DFT results

Ni3Sn4 (C2/m, #12), Ni3Sn4-type structure, axes b < c < a, β = 105°, in shear on (100) along [010], other stresses relaxed
functional: r2SCAN meta-GGA
separation of the nickel–tin neighbours most extended by the load when sheared to 17.5% strain: 2.819 Å
separation of the nickel–tin neighbours most extended by the load when sheared to 21% strain: 2.876 Å
separation of the nickel–tin neighbours most extended by the load when sheared to 24.5% strain: 2.941 Å
separation of the nickel–tin neighbours most extended by the load when sheared to 26.2% strain: 2.978 Å
separation of the nickel–tin neighbours most extended by the load when sheared to 28% strain: 3.234 Å